First-principles data

## tetragonal rutile tin dioxide, substitutional Bi impurity at the Sn site, charge 0, spin 1/2, about D2h symmetry, nucleus: Bi with 6 O at 2.16 to 2.18 Å, part of the defect and with the most spin
HSE06 results
remark: the isotropic part lacks core polarization
smallest-magnitude principal value of the ²⁰⁹Bi hyperfine tensor: 30011 MHz
second-largest-magnitude principal hyperfine constant of ²⁰⁹Bi: 30029 MHz
principal hyperfine constant A of ²⁰⁹Bi with the greatest absolute value: 30039 MHz

## sapphire (alumina), substitutional Bi impurity at the Al site, charge -1, spin 1/2, about C3 symmetry, nucleus: Bi with 3 O at 2.14 Å, part of the defect and with the most spin
HSE06 results
remark: the isotropic part lacks core polarization
smallest-magnitude principal value of the ²⁰⁹Bi hyperfine tensor: 685 MHz
second-largest-magnitude principal hyperfine constant of ²⁰⁹Bi: -2179 MHz
principal hyperfine constant A of ²⁰⁹Bi with the greatest absolute value: -2179 MHz